- dhcp FeH: HISS (remark: doubtful: the run may have ended in a false, metastable or unconverged electronic or spin state) net moment 1.4 μB per atom [expt.: FeH (ε' (double hcp), P63/mmc): saturation moment per atom = 1.1 μB (0 K, approximate, x about 1)]
- NiRuMo (P2$_{1}$/m), (010) surface plane, 4.2 Å thick: PET-OMat-S (machine-learned potential) surface energy 2.3 J/m²
- 2H-YCuO2 (P63/mmc): HSE06 calculated smallest direct gap 4.071 eV
- PtTe (R$\bar{3}$m), Zn-on-Pt substitution (Zn$_{Pt}$), 1/14 substitution: HSE06 density of states within about 0.4 eV of the Fermi level 0.370 states/eV per atom